With r²SCAN with HSE06 band edges, we obtain for Li incorporated on the Hf sublattice in HfO2 (P4_2/nmc, No. 137) (remark: not converged with the cell's size) a zero-phonon energy for electron capture at a centre of charge +2 of 5.61 eV, a lattice reorganization energy λ (e⁻ capture, initial q = +2) of 2.51 eV and a FWHM at 300 K of the luminescence from electron capture by a centre of charge +2 of 1.01 eV.
Calculations on interstitial Ru in ordered Mg0.5Zn0.5Se (P-4m2, No. 115) (ordered phase of the alloy) with r²SCAN+rVV10 with HSE06 band edges (remark: a lower state may be missing) yield a zero-phonon energy for electron capture at a centre of charge +2 of 1.74 eV, a lattice reorganization energy λ (e⁻ capture, initial q = +2) of 0.49 eV, an average phonon energy ⟨ħω⟩ for electron trapping at a defect of charge +2 of 21 meV, a lower limit on the Huang–Rhys factor for electron capture by a center of charge +2 of 23.4, a classical activation energy for non-radiative electron capture by a centre of charge +2 of 0.78 eV and a FWHM at 300 K of the luminescence from electron capture by a centre of charge +2 of 0.39 eV.
With HSE06, we obtain for interstitial Ni in orthorhombic Sb2Se3 (Pnma) (remark: a lower state may be missing; this method missed its lab check on levels) a zero-phonon line for hole capture in charge state 0 of 1.26 eV, a relaxation energy for hole capture in charge state 0 of 0.37 eV, an average phonon energy ⟨ħω⟩ for hole trapping at a defect of charge 0 of 18 meV, a HR factor S, lower limit (h⁺ capture, charge state 0) of 20.0, a classical barrier for nonradiative hole capture in charge state 0 of 0.54 eV and a peak emission energy E_em for hole capture at charge 0 (if radiative) of 0.89 eV.
With r²SCAN with HSE06 band edges, we obtain for Au incorporated on the Al sublattice in Al7BN8 (Cm, No. 8) (chemically ordered alloy, 4b site, 4 N neighbors, mean bond length 1.90 Å) (remark: a charge may not be stable) a zero-phonon line for hole capture in charge state -2 of 2.57 eV, a relaxation energy for hole capture in charge state -2 of 0.61 eV, an average phonon energy ⟨ħω⟩ for hole trapping at a defect of charge -2 of 64 meV, a HR factor S, lower limit (h⁺ capture, charge state -2) of 9.5, a classical barrier for nonradiative hole capture in charge state -2 of 1.59 eV and a photoluminescence linewidth at 300 K for recombination of a valence-band hole with the defect in charge state -2 of 0.51 eV.
Calculations on Bi incorporated on the Te sublattice in sphalerite ZnTe with DD-RSH-CAM (remark: this method missed its lab check on levels) yield a zero-phonon energy for electron capture at a centre of charge 0 of 2.05 eV, a lattice reorganization energy λ (e⁻ capture, initial q = 0) of 0.32 eV, an average phonon energy ⟨ħω⟩ for electron trapping at a defect of charge 0 of 20 meV, a lower limit on the Huang–Rhys factor for electron capture by a center of charge 0 of 15.8, a classical activation energy for non-radiative electron capture by a centre of charge 0 of 2.30 eV and an emission peak energy for radiative electron capture in charge state 0 of 1.72 eV.